Computed values

Task: estimate the r2SCAN result for tetragonal Hf4AuZn [No. 123].
Answer: distance between the nearest hafnium and zinc atoms 2.89 Å and distance between the nearest hafnium and gold atoms 2.97 Å